We ran HSE06 on the (01-1) surface of α-Y2Si2O7 (space group P-1) (ending in 3 O over O, from the bulk band edges) and found that its electron affinity is 1.9 eV. We ran HSE06 on the (001) surface of NiSb2O6 (space group P42/mnm) (ending in half a plane of NiO2 over SbO2, from the bulk band edges) and found that its electron affinity is 5.1 eV. We ran HSE06 on a (11$\bar{1}$) slab of B$_{2}$BaMnO$_{5}$ (space group P2$_{1}$/c, no. 14) (terminated by half a plane of Ba over O, from the bulk band edges) and found that its electron affinity is -0.1 eV. When a (100) slab of O$_{12}$PtSr$_{4}$Zr$_{3}$ (space group P$\bar{1}$, no. 2) (terminated by O over O and O, from the bulk band edges) is calculated with HSE06, the electron affinity is 2.7 eV. We ran HSE06 on a (010) slab of FePSe (space group P2$_{1}$/c, no. 14) (terminated by PSe over Fe, from the bulk band edges) and found that its electron affinity is 4.6 eV. We ran HSE06 on the (10-10) surface of CaAl9ZrO15(BO3) (space group P63/m) (ending in 2 O over O and 3 O, from the bulk band edges) and found that its electron affinity is 2.2 eV. We ran HSE06 on a (11$\bar{1}$) slab of Bi$_{2}$O$_{7}$Te$_{2}$ (space group C2/m, no. 12) (terminated by BiO$_{2}$ over Te, from the bulk band edges) and found that its electron affinity is 2.2 eV. When a (101) slab of BaMnSe$_{3}$Sr (space group Pnma, no. 62) (terminated by Mn over 3 Se, from the bulk band edges) is calculated with r²SCAN+rVV10, the electron affinity is 3.1 eV. When a (101) slab of Al$_{2}$As$_{3}$In (space group Cc, no. 9) (terminated by As over InAl$_{2}$As, from the bulk band edges) is calculated with r²SCAN+rVV10, the electron affinity is 3.7 eV. When a (100) slab of Ge$_{2}$N$_{2}$O (space group Cmc2$_{1}$, no. 36) (terminated by half a plane of O over Ge, from the bulk band edges) is calculated with HSE06, the electron affinity is 6.3 eV. We ran r2SCAN on the (107) surface of Ba3Sr4O7 (space group Immm) (ending in O over Ba3Sr4O5, from the bulk band edges) and found that its electron affinity is 0.5 eV. When a (10$\bar{1}$4) slab of B$_{2}$CrGaO$_{6}$ (space group R$\bar{3}$, no. 148) (terminated by 2 O over GaCrB$_{2}$O$_{2}$, from the bulk band edges) is calculated with r²SCAN+U, the electron affinity is 3.9 eV. When a (013) slab of Lu$_{2}$O$_{6}$W (space group P2/c, no. 13) (terminated by half a plane of O over O, from the bulk band edges) is calculated with HSE06, the electron affinity is 3.2 eV. When the (010) surface of Cs2MnSnTe4 (space group Fddd) (ending in 2 Te over Cs2MnSn, from the bulk band edges) is calculated with r²SCAN+rVV10, the electron affinity is 3.9 eV. When a (010) slab of fluoro-tremolite Ca$_{2}$F$_{2}$Mg$_{5}$O$_{22}$Si$_{8}$ (terminated by half a plane of O over Ca, from the bulk band edges) is calculated with r2SCAN, the electron affinity is 1.8 eV. We ran HSE06 on a (110) slab of F$_{5}$Sb (space group C2/c, no. 15) (terminated by F over F, F, F and F, from the bulk band edges) and found that its electron affinity is 5.8 eV. When a (110) slab of AgAlMg$_{2}$S$_{4}$ (space group I$\bar{4}$2m, no. 121) (terminated by AgAlS$_{2}$ over S, from the bulk band edges) is calculated with r2SCAN, the electron affinity is 3.5 eV. When the (100) surface of BaCuScS3 (space group Cmcm) (ending in BaCuScS3 over BaCuScS3, from the bulk band edges) is calculated with r2SCAN, the electron affinity is 3.0 eV. When a (001) slab of C$_{10}$H$_{14}$CdN$_{4}$O$_{4}$ (space group P$\bar{1}$, no. 2) (terminated by H over H and H, from the bulk band edges) is calculated with r²SCAN+rVV10, the electron affinity is 1.0 eV. We ran HSE06 on a (0001) slab of RbSe$_{2}$Tb (space group R$\bar{3}$m, no. 166) (terminated by half a plane of Rb over Se, from the bulk band edges) (remark: The ionisation energy lies outside the usual range, so it may be wrong; 4f levels left out) and found that its electron affinity is -0.6 eV. When a (101) slab of CuLaMnSe$_{3}$ (space group P2$_{1}$/m, no. 11) (terminated by Se over Mn, from the bulk band edges) is calculated with r2SCAN, the electron affinity is 4.5 eV. When a (01$\bar{1}$2) slab of MgS (space group R3m, no. 160) (terminated by half a plane of S over Mg, S, Mg and S, from the bulk band edges) is calculated with r2SCAN, the electron affinity is 2.9 eV. We ran HSE06 on a (010) slab of Be$_{2}$O$_{7}$Rb$_{2}$Si$_{2}$ (space group Pnn2, no. 34) (terminated by Si over Be$_{2}$O$_{6}$, from the bulk band edges) and found that its electron affinity is 1.1 eV. When a (001) slab of CuS$_{2}$Y (space group Pnma, no. 62) (terminated by Cu over half a plane of S and 2 Y, from the bulk band edges) is calculated with r2SCAN, the electron affinity is 3.6 eV. We ran HSE06 on a (100) slab of Ag$_{4}$Bi$_{2}$O$_{5}$ (space group Pnna, no. 52) (terminated by O over Ag, from the bulk band edges) and found that its electron affinity is 4.0 eV. We ran HSE06 on a (100) slab of Al$_{3}$CaLaO$_{7}$ (space group Cmm2, no. 35) (terminated by half a plane of O over AlO, from the bulk band edges) and found that its electron affinity is 1.3 eV. When a (010) slab of Ni$_{2}$O$_{7}$V$_{2}$ (space group P2$_{1}$/c, no. 14) (terminated by O (out of Ni$_{2}$O$_{5}$) over V, O, Ni$_{2}$O$_{4}$ (out of Ni$_{2}$O$_{5}$) and O, from the bulk band edges) is calculated with HSE06, the electron affinity is 5.0 eV. When a (0001) slab of InSe$_{3}$Si (space group P$\bar{3}$1m, no. 162) (terminated by 3 Se over Si, from the bulk band edges) is calculated with HSE06, the electron affinity is 4.7 eV. When a (010) slab of Br$_{4}$Li$_{2}$Mg (space group Cmmm, no. 65) (terminated by Br over 2 Li, from the bulk band edges) is calculated with HSE06, the electron affinity is 1.9 eV. When the (102) surface of Ba2SrO3 (space group Fddd) (ending in BaSrO2 over Ba2O2, from the bulk band edges) is calculated with r2SCAN, the electron affinity is 0.6 eV. We ran HSE06 on the (111) surface of Pb3SnTe4 (space group P4/mmm) (ending in SnTe over PbTe, from the bulk band edges) and found that its electron affinity is 3.7 eV. When the (110) surface of Ga2GeS (space group I-42d) (ending in Ga2GeS over Ga2GeS, from the bulk band edges) is calculated with HSE06, the electron affinity is 3.8 eV.